With N12-SX, we obtain for a (001) slab of Li2TeS3 [P2_1/c, No. 14] (7.7 Å slab) (remark: doubtful: it includes the strain energy of another functional's geometry) an E_surf of 0.2 J/m2.

With PET-OMat-S (machine-learned potential), we obtain for the (101) surface of Rh5Ni4 [I4/mmm] (6.6 Å film) an E_surf of 2.1 J/m2.